{"formula": "bare Ag(111)", "case": "ordered monolayer of the thiol C18H38S (R-SH → RS* + ½ H2, R = octadecyl), 4.63 molecules per nm², 1 per cell", "xc": "rev-vdW-DF2", "remark": "not checked against measurements; without the metal adatoms that real thiolates bind", "reaction energy per molecule (from the uncoated surface and the gas, negative if favourable) [eV]": -2.16, "reaction energy per area (from the uncoated surface and the gas, negative if favourable) [eV/nm²]": -10.0}